With B3LYP-D4/C-PCM, we obtain for the first transition state in the aqueous oxidation of the Si-Si bond of Si(SiH3)(NH2)(OH)-SiH3 (a cluster model of silicon with nitrogen) by HO2⁻ (3 further explicit waters, etchant at 1 mol/L, multistep oxidation; at this point: Si-O forms) an internuclear distance of the scissile Si–Si bond to the leaving group of 2.346 angstrom, an imag. freq. (abs. value) of 82 cm⁻¹, an interatomic distance r(Si-O) for the developing bond of 2.338 angstrom and an attack angle relative to the bond to the leaving group of 76 degrees. Calculations on the dissociation of adsorbed SiHF2 into adsorbed SiF2 and adsorbed H on the Si-terminated (021) surface of C49-TiSi2 (indexed with a < c < b) with RPBE//rev-vdW-DF2 (remark: not checked against measurements) yield a reaction energy for separately adsorbed reactants and products of -0.29 eV. With B2GP-PLYP-D3(BJ)//ωB97X-D3(BJ), we obtain for gaseous Mo(iPrCp)2 (name: bis(isopropylcyclopentadienyl)molybdenum) (remark: this method's mean absolute error is over its lab check's limit) an ionization energy (adiabatic) of 5.67 eV. With DFT (PBEsol), we obtain for Al-doped polar orthorhombic ZrO2 (Pca2₁) with Al on 6.25% of cation sites and charge-compensating vacancies on 1.56% of O sites ((111) film at 0% biaxial strain, one quasi-random Zr30Al2O63 cell) (remark: not checked against measurements) a lattice constant a of 5.246 angstrom, a b-axis lattice constant of 5.034 angstrom and a lattice constant c of 5.047 angstrom.